Calculated properties

According to r2SCAN, Rb4Mo14N21 in P-6 has a magnetic moment per atom of 0.0 μB per atom.
According to r2SCAN+rVV10, HgAl2F6 in Fd-3m has a cell volume per atom of 13 Å³/atom.